Calculated properties

Q: What does PW91 give for a two-dimensional crystal of 3R-molybdenum(IV) selenide (layer count 3) (remark: doubtful)?
A: The electron affinity χ is 4.00 eV.

Q: What does rSCAN give for a two-dimensional crystal of rhombohedral BiGeSbSe4 (R3m, rhombohedral) (1L) (remark: doubtful)?
A: The electron affinity χ is 4.86 eV.

Q: What does DFT (r2SCAN) give for a two-dimensional crystal of rhombohedral Sb2SnTe4 (R-3m, rhombohedral) (layer count 2)?
A: The electron affinity χ is 4.19 eV.

Task: estimate the DFT (PBEsol) result for the (100) surface of GeSi5 (Imm2) (5.8 Å film, hydrogen-capped).
Answer: electron affinity χ 3.26 eV